DFT results

Within DFT (r2SCAN), CuPdSc in #63 is found to have an unscreened Drude plasma frequency ħω_p of 4.61 eV, a lowest of the three principal unscreened plasma energies of 4.14 eV, an energy of the lowest plasmon mode of 9.61 eV, a localised surface plasmon Q factor (−ε1/ε2) for 633 nm light of 0.43, a percentage of solar radiation absorbed by an opaque slab of 40 % and a visible light transmission (VLT) through a 10 nm film of 38 %. Within DFT (r2SCAN), CNTi4Zn2 in #164 is found to have an electronic DOS at the Fermi energy of 0.51 per eV per atom.